First-principles data

Compound	Space group	Theory	Proportion of the phonon thermal conductivity due to interband tunnelling at 300 K in r2SCAN [%]	Ratio of largest to smallest principal lattice thermal conductivity at 300 K from the phonon Boltzmann equation at the r²SCAN level	Lattice thermal conductivity along the least conductive direction at 300 K (BTE, r2SCAN) [W/(m·K)]	Mean relative phonon linewidth at 300 K (r2SCAN) [%]	Maximum directional lattice thermal conductivity at 300 K from the Boltzmann transport equation with r2SCAN [W/(m·K)]	Phonon MFP at 50% of cumulative κL at 300 K from the Boltzmann transport equation with r2SCAN [nm]
TlCuHfS3	Cmcm	r2SCAN	12	5.25	0.43	5.5	2.28	6.2